PdV<sub>2</sub>Se<sub>6</sub> in C2/m, no. 12 by r2SCAN+rVV10 → cell volume per atom 20.3 Å³ per atom
Cu2TiVMo2O12 in P1 by r2SCAN → calculated density 5.07 g/cm^3, E<sub>hull</sub> (compound itself excluded from the hull) 53 meV atom⁻¹, atomisation energy per atom 5.52 eV atom⁻¹, N(E<sub>F</sub>) 0.14 per eV per atom